Formula  Symmetry  System  Method  Result
tantalum niobium molybdenum phosphide TaNbMoP<sub>3</sub>  Cm  neutral P vacancy (next to 3 Mo, 2 Nb and 1 Ta), supercell of 36 atoms  r2SCAN  mean outward shift of the defect site's first shell of neighbours 0.019 Å; largest shift of a host atom 0.103 Å
tantalum dihydride (TaH<sub>2</sub>)  Fm-3m  -  HSE06  calculated band gap 0.00 eV